We ran PBEsol on Mn3Co in Pmmn and found that its density of states within about 0.4 eV of the Fermi level is 1.147 states/eV per atom.
When Ca2Pb2AsP in P4mm, tetragonal is calculated with mBEEF, the density of states within about 0.4 eV of the Fermi level is 0.228 states/eV per atom.
When Ti2Rh in C2/m, monoclinic is calculated with r2SCAN, the density of states within about 0.4 eV of the Fermi level is 0.930 states/eV per atom.
We ran PBEsol on La4GeSi3 in Pmm2, orthorhombic and found that its density of states within about 0.4 eV of the Fermi level is 0.825 states/eV per atom.
We ran r2SCAN on Pt6AlGa in Fm-3m (1 + 1 superlattice) and found that its density of states within about 0.4 eV of the Fermi level is 0.572 states/eV per atom.
When LuScSe2 in P-3m1 (4 + 4 superlattice) is calculated with r2SCAN (remark: doubtful: the k-mesh, or the interpolation on it, may be too coarse), the density of states within about 0.4 eV of the Fermi level is 0.422 states/eV per atom.
When CoIn2 in P4/mmm, tetragonal is calculated with PBEsol, the density of states within about 0.4 eV of the Fermi level is 0.667 states/eV per atom.
When Sc4CuAuZnAl in R-3m, rhombohedral (superlattice with a 2 + 2 repeat) is calculated with r2SCAN, the density of states within about 0.4 eV of the Fermi level is 0.719 states/eV per atom.